r²SCAN gives NaZnBi [P4/nmm] a density of 6.38 g/cm³, a cohesive energy of 1.89 eV/atom and a states at Fermi level of 0.12 per eV per atom.
r²SCAN gives Ra3Dy4O9 [R32] a density of 8.73 g/cm³ and an energy above competing phases of -22 meV/atom.
r²SCAN predicts that V2MoSi6 [C222] has a density of 5.28 g/cm³, an energy above competing phases of 12 meV/atom, a cohesive energy of 5.23 eV/atom and a states at Fermi level of 0.46 per eV per atom.
r²SCAN gives Cu2S [C2] (non-spin-polarized) a density of 5.40 g/cm³, a cohesive energy of 3.75 eV/atom and a states at Fermi level of 0.01 per eV per atom. Measurements on Cu2S (chalcocite, orthorhombic) find a density of 5.6 g/cm³. Measurements on Cu2S (phase not stated) find a cohesive energy of 3.55 eV per atom (heats of formation).
r²SCAN predicts that Rb4Pb9 [I4mm] has a density of 6.47 g/cm³, an energy above competing phases of 6 meV/atom and a cohesive energy of 2.46 eV/atom.
r2SCAN+rVV10 gives Fe2BeSi2 [P4/mmm] a density of 5.28 g/cm³, an energy above competing phases of 151 meV/atom, a cohesive energy of 4.81 eV/atom and a states at Fermi level of 0.63 per eV per atom.
r2SCAN+rVV10 predicts that LuTaOTe2 [R-3m] has a density of 9.75 g/cm³, a cohesive energy of 5.82 eV/atom and a states at Fermi level of 0.122 per eV per atom.
r²SCAN predicts that Pa2W2O11 [C2/m] has a density of 5.70 g/cm³, an energy above competing phases of 47 meV/atom and a cohesive energy of 6.95 eV/atom.
r²SCAN gives PbCu2F6 [C2] a density of 5.86 g/cm³, an energy above competing phases of 42 meV/atom and a cohesive energy of 3.80 eV/atom.
r2SCAN+rVV10 predicts that PbHfO3 [Pnma] has a density of 10.03 g/cm³, an energy above competing phases of 78 meV/atom and a cohesive energy of 6.42 eV/atom.
GGA-PBE predicts that NdRu2BeGaGe [P4mm] has a density of 8.11 g/cm³ and a states at Fermi level of 0.40 per eV per atom.
r²SCAN predicts that LaOs3Si2 [P6/mmm] has a density of 12.51 g/cm³, an energy above competing phases of 234 meV/atom, a cohesive energy of 6.67 eV/atom and a states at Fermi level of 0.38 per eV per atom.